Calculated properties

Crystal  System  Functional  Remark  Leading-edge position of the O K-edge XAS at σ_abs = 0.25 Mb [eV]  Absorption-weighted mean photon energy ⟨E⟩ at the O K edge from 528 to 548 eV [eV]  X-ray energy at which the O K-edge absorption has its only peak [eV]
InGaZnO4 (amorphous, low density, 5.24 g/cm³)  O atom (neighbours Ga at 1.88 Å (which has 4 O), Zn at 1.95 Å (4 O), In at 2.13 Å (6 O), Zn at 2.16 Å (4 O)), defect-free, quenched sample 7, 1 eV broadening, energy scale calibrated to ZnO's measured peak  r2SCAN with half a core hole  such values missed their lab check; a learned potential made the glass  532.03  539.09  538.3